{"compound": "NiPdSi2", "space_group": "#26", "system": "+1% biaxial strain in the (100) plane", "method": "GGA-PBEsol", "V/N [Å³/atom]": 13.3}
{"compound": "GeSi7", "space_group": "#215", "system": "-0.75% biaxial strain in the (001) plane", "method": "GFN1-xTB (tight binding)", "lowest zone-center optical phonon frequency (negative if imaginary) [1/cm]": 97.34}
{"compound": "GaInS3", "space_group": "#148", "system": "+0.75% uniaxial strain along [0001]", "method": "MACE-MPA-0 (machine-learned potential)", "V/N [Å³/atom]": 20.7}
{"compound": "Ge2O8SiSn", "space_group": "#3", "method": "GGA-PBEsol", "V/N [Å³/atom]": 9.7}
{"compound": "AsNb4P3", "space_group": "#5", "method": "PET-OMat-S (machine-learned potential)", "V/N [Å³/atom]": 16.6}
{"compound": "SnSiO4", "space_group": "C2221", "method": "RPBE", "enthalpy of formation [eV per atom]": -1.77}
{"compound": "cubic O2Zr", "observed": "O2Zr (monoclinic, P21/c): highest zone-centre phonon = 757 cm⁻¹ (highest Raman-active mode, Raman spectroscopy)", "method": "GGA-PBE", "remark": "without LO-TO splitting", "maximum zone-center phonon frequency (no LO-TO splitting) [1/cm]": 551}
{"compound": "PbPd2O3", "space_group": "Cmmm", "method": "r²SCAN", "V/N [Å³/atom]": 14.8}
{"compound": "Al2O6ScY", "space_group": "#44", "method": "PBE+U", "calculated band-gap energy [eV]": 3.81}
{"compound": "PtSe2Te2Ti", "space_group": "#164", "method": "GGA-PBEsol", "calculated band-gap energy [eV]": 0.00}
{"compound": "ilmenite-type O3SnZn", "space_group": "#148", "method": "rigid-ion Morse (force field)", "compression modulus [GPa]": 149}
{"compound": "Ti4Ta3VC8", "space_group": "C2/m", "method": "r²SCAN", "V/N [Å³/atom]": 10.4}